Calculated properties

MgSe (magnesium selenide) in P63/mmc, no. 194 by r2SCAN+rVV10 -> cell volume per atom 24.3 Å3/atom